First-principles data

formula & case & theory & remark & ΔE$_B$(Zn 1s, initial state) with respect to the pristine-film Zn average [eV] & defect-induced initial-state shift in the Zn 1s binding energy of the same atom [eV] \\
\hline
a-InGaZnO$_4$ (cooling rate 270 K/ps) & Zn atom (bonded to 4 O; 2.46 Å from the defect) at interstitial H (charge -1; as a hydroxyl; nearest metals Zn at 2.5 Å, In at 2.7 Å, Ga at 2.9 Å, In at 3.0 Å and In at 3.0 Å) & DFT-r2SCAN & not checked against measurements; a learned potential made the glass; it may ionize in a larger cell; metals trap two of the electrons, and in HSE06 such forms are almost never as stable as charge +1; without the cell's charged background, about 0.2 eV higher per unit of positive charge; with the core hole its sign may differ & 0.10 & 0.06 \\